When a pair made of a substitutional Au atom and interstitial O in c-elemental silicon (μ_tot(q = +1) = 0 μB, μ_tot(q = 0) = 1 μB) is calculated with HSE06 + one-dimensional multiphonon theory (remark: such values missed their lab check badly, and real capture can be far faster), the direct multiphonon-emission cross section for valence-band hole capture at 300 K, q = 0 is 1.7e-15 cm², the direct multiphonon-emission cross section for valence-band hole capture at 150 K, q = 0 is 5e-16 cm², the direct multiphonon-emission cross section for valence-band hole capture at 450 K, q = 0 is 3.2e-15 cm², the Cp (300 K, direct multiphonon capture, defect charge q = 0 before capture) is 2.6e-08 cm³/s and the thermal activation energy of σp near 300 K, hole capture by the defect in charge state 0 is 0.05 eV.
When substitutional In on the Sn site in cassiterite (tin(IV) oxide) (μ_tot(q = 0) = 1 μB, μ_tot(q = -1) = 0 μB) is calculated with HSE06 + one-dimensional multiphonon theory (remark: from an extrapolated curve; near or past the s-wave limit, so it only shows fast capture; such values missed their lab check badly, and real capture can be far faster), the direct multiphonon-emission cross section for valence-band hole capture at 300 K, q = -1 is 1.2e-13 cm², the direct multiphonon-emission cross section for valence-band hole capture at 150 K, q = -1 is 1e-13 cm², the direct multiphonon-emission cross section for valence-band hole capture at 450 K, q = -1 is 1.2e-13 cm², the Cp (300 K, direct multiphonon capture, defect charge q = -1 before capture) is 1.2e-06 cm³/s and the thermal activation energy of σp near 300 K, hole capture by the defect in charge state -1 is 0.01 eV.
We ran r²SCAN + one-dimensional multiphonon theory with HSE06 coupling on substitutional C on the Al site in α-aluminum(III) oxide (space group #167) (μ_tot(q = 0) = 1 μB, μ_tot(q = -1) = 0 μB) (remark: it has rearranged away from the named sites; from an extrapolated curve; other routes probably dominate; such values missed their lab check badly, and real capture can be far faster) and found that its direct multiphonon-emission cross section for valence-band hole capture at 300 K, q = -1 is 4.8e-18 cm².
When a pair made of substitutional Ga on the Si site and substitutional vanadium on the Si site in 4H-carborundum (hk configuration on Si sites, total magnetic moment 1 μ_B for q = -1 and 2 μ_B for q = -2) is calculated with r²SCAN + one-dimensional multiphonon theory with HSE06 coupling (remark: the pair isn't bound at some charges; such values missed their lab check badly, and real capture can be far faster), the direct NMP electron capture cross section, 300 K, charge state -1 is 3.1e-18 cm².
When substitutional S on the O site in hafnium zirconate (space group #7) (O site, 2 Hf + 1 Zr neighbours at a mean 2.11 Å, net moment 1 μB at charge +1 and 0 μB at charge 0) is calculated with HISS + one-dimensional multiphonon theory with HSE06 coupling (remark: one charge is never the lowest (negative U); the host also self-traps holes; such values missed their lab check badly, and real capture can be far faster), the direct multiphonon-emission cross section for valence-band hole capture at 300 K, q = 0 is 3.7e-18 cm².
When P on Si's site next to P on Si's site in beta-Si3N4 (space group P63/m) (net spin 1 μB at charge -1 and 0 μB at charge -2) is calculated with r²SCAN + one-dimensional multiphonon theory with HSE06 coupling (remark: it has rearranged away from the named sites; one charge is never the lowest (negative U); such values missed their lab check badly, and real capture can be far faster), the direct NMP electron capture cross section, 300 K, charge state -1 is 8e-19 cm².
When substitutional Au on the Zr site in monoclinic zirconium(IV) oxide (μ_tot(q = 0) = 1 μB, μ_tot(q = -1) = 0 μB) is calculated with HSE06 + one-dimensional multiphonon theory (remark: one charge is never the lowest (negative U); the host also self-traps holes; from an extrapolated curve; other routes probably dominate; such values missed their lab check badly, and real capture can be far faster), the direct multiphonon-emission cross section for valence-band hole capture at 300 K, q = -1 is 5.9e-15 cm², the direct multiphonon-emission cross section for valence-band hole capture at 150 K, q = -1 is 1.3e-14 cm², the direct multiphonon-emission cross section for valence-band hole capture at 450 K, q = -1 is 3.5e-15 cm², the Cp (300 K, direct multiphonon capture, defect charge q = -1 before capture) is 3.8e-08 cm³/s and the thermal activation energy of σp near 300 K, hole capture by the defect in charge state -1 is -0.03 eV.
When substitutional Fe on the Ti site in rutile (titanium(IV) oxide) (μ_tot(q = 0) = 4 μB, μ_tot(q = -1) = 5 μB) is calculated with HSE06 + one-dimensional multiphonon theory (remark: depends on the cell's size; the host also self-traps holes; from an extrapolated curve; other routes probably dominate; such values missed their lab check badly, and real capture can be far faster), the direct multiphonon-emission cross section for valence-band hole capture at 300 K, q = -1 is 8.8e-18 cm², the direct multiphonon-emission cross section for valence-band hole capture at 150 K, q = -1 is 9.1e-18 cm², the direct multiphonon-emission cross section for valence-band hole capture at 450 K, q = -1 is 8.9e-18 cm², the Cp (300 K, direct multiphonon capture, defect charge q = -1 before capture) is 6.3e-11 cm³/s and the thermal activation energy of σp near 300 K, hole capture by the defect in charge state -1 is 0.00 eV.
We ran HISS + one-dimensional multiphonon theory with HSE06 coupling on Ti on Hf's site next to interstitial N in monoclinic HfO2 (space group P21/c) (net spin 0 μB at charge +1 and 1 μB at charge 0, in a metastable form at charge +1) (remark: a lower electronic state was found; one charge is never the lowest (negative U); the host also self-traps holes; depends on where the coupling is taken; such values missed their lab check badly, and real capture can be far faster) and found that its direct multiphonon-emission cross section for valence-band hole capture at 300 K, q = 0 is 8.6e-16 cm².
We ran HSE06 + one-dimensional multiphonon theory on substitutional Se on the O site in β-gallium sesquioxide (space group #12) (O site surrounded by 4 Ga atoms averaging 2.01 Å away, m_tot(q = +5) = 1 μB, m_tot(q = +4) = 0 μB) (remark: it has rearranged away from the named sites; one charge is never the lowest (negative U); an unsure charge correction; from an extrapolated curve; other routes probably dominate; such values missed their lab check badly, and real capture can be far faster) and found that its direct NMP electron capture cross section, 300 K, charge state +5 is 2.5e-23 cm², its direct NMP electron capture cross section, 450 K, charge state +5 is 7.3e-22 cm², its nonradiative electron capture coefficient at 300 K, direct multiphonon emission, for a center initially in charge state +5 is 5.7e-16 cm³/s and its apparent activation energy for thermally activated electron capture, from σn(T) near 300 K, capture at charge +5 is 0.20 eV.
When W on In's site next to interstitial O in InGaZnO4 (space group P2/m) (with its cations ordered, on the In site with 6 O neighbours at a mean 2.19 Å, net spin 1 μB at charge +2 and 0 μB at charge +1, in a metastable form at charge +1) is calculated with r²SCAN + one-dimensional multiphonon theory with HSE06 coupling (remark: one charge is never the lowest (negative U); the carrier changes its orbital on the way; other routes probably dominate; such values missed their lab check badly, and real capture can be far faster), the direct NMP electron capture cross section, 300 K, charge state +2 is 4.9e-16 cm².
When substitutional Zn on the Y site in cubic yttrium sesquioxide (space group #206) (on Y bonded to 6 O at 2.28 Å on average, magnetization 3 μB per cell at charge +2 and 2 μB per cell at charge +1, not the lowest-energy form at charge +2) is calculated with DD-r²SCAN + one-dimensional multiphonon theory with HSE06 coupling (remark: the same atoms are lower as another defect; the carrier changes its orbital on the way; the host also self-traps holes; from an extrapolated curve; such values missed their lab check badly, and real capture can be far faster), the direct multiphonon-emission cross section for valence-band hole capture at 300 K, q = +1 is 7.2e-19 cm².